First-principles data

- dehydrated amorphous SiO₂ with strained, exposed Si sites and 1.4 free OH/nm², C atom (in C6H15O3Si; bonded to 3 H and C; one of 3 alike) of reacted Si(OEt)4 (split into C6H15O3Si (on O) and C2H5O (on Si)), surface coverage 0.69 nm⁻²: r2SCAN ΔSCF on r2SCAN+rVV10 geometries (remark: its lab check passed, but had no case like this; one small patch, and a learned potential made the glass; the surface is metastable, as it has a lower form; other products may be lower) C 1s core-level binding energy (CLBE, from the surface's pre-adsorption vacuum level, aligned to one measured peak) 290.67 eV